DFT results

Crystal & Case & Method & Sn-Si bond length of the newly formed bond in the product [Å] & H-Si bond length of the newly formed bond in the product [Å] \\
\hline
otherwise H-passivated Si(110) surface & reaction SnH4(g) → SnH3* + H* (dissociative adsorption) at two top atoms that face each other across a trough (bare Si and bare Si), lateral cell area of 1.25 nm² & r2SCAN+rVV10 & 2.59 & 1.49 \\